With DFT-HSE06, we obtain for a Ca interstitial defect in alpha-quartz silicon(IV) oxide (space group P3221) (most stable configuration on the diffusion path) (remark: not checked against measurements) a lowest of the three principal elastic dipole components, charge +2, Fermi level pinned to the VBM (positive = lattice dilation) of -0.6 eV, a middle eigenvalue of the elastic dipole tensor, charge state +2, E_F at the valence band maximum (positive for lattice expansion) of 0.6 eV and a maximum principal elastic dipole, charge +2, E_F − E_VBM = 0 (positive for expansion) of 6.9 eV. Calculations on the complex formed by substitutional Zr on the Al site and an Al vacancy defect in wurtzite aluminium nitride (ground-state configuration in each charge state) with DD-r2SCAN (remark: not checked against measurements) yield a lowest eigenvalue of the elastic dipole tensor in charge state 0 (positive for lattice expansion) of 3.5 eV, an intermediate eigenvalue of the elastic dipole tensor in charge state 0 (positive for lattice expansion) of 20.5 eV and a highest principal component of the elastic dipole tensor, P_max (charge state 0, positive for expansion of the host) of 20.7 eV.